Compound, Case, Theory, Remark, Static relative permittivity εr (lowest principal value), Median eigenvalue of the static permittivity tensor εs, ε_static (largest eigenvalue)
B1 MgO with 1 substitutional Be on the Mg sublattice per 16-formula-unit supercell, "(111) film clamped to the lattice of TiN, space group Cm, pseudocubic axes a ≤ b ≤ c, single domain at 0 K and fixed strain", PBEsol, "the same calculation in r2SCAN+rVV10 missed its lab check; r2SCAN+rVV10 misses the rise in permittivity seen in real (Be,Mg)O films", 10.3, 10.3, 11.0
anatase TiO2/HfO2 (001) superlattice, "2 and 2 cation planes in turn, stress-free, space group P21/m, the ideal anatase cell's axes a ≤ b, single domain at 0 K and fixed strain", PBEsol, the same calculation in r2SCAN+rVV10 missed its lab check, 12.6, 27.4, 52.0
perovskite-phase SrTiO3 with Ba occupying 3 of the Sr sites in 4 formula units, "lowest arrangement found, (001) film at -1% biaxial strain, space group Pm, pseudocubic axes a ≤ b, single domain at 0 K and fixed strain", r2SCAN+rVV10 with PBEsol's Born charges and ε∞, "this method missed its lab check; functionals give different space groups; for one orientation of the dopants; the cell is polar, so this may be a frozen ferroelectric's response; omits the quantum motion that keeps real SrTiO3 non-polar", 30.9, 258, 383
Ruddlesden-Popper phase Ca2TiO4, "(001) film at -2% biaxial strain, space group Pbca, the ideal Ruddlesden-Popper cell's axes a ≤ b, single domain at 0 K and fixed strain", PBEsol, the same calculation in r2SCAN+rVV10 missed its lab check, 20.0, 58.3, 78.1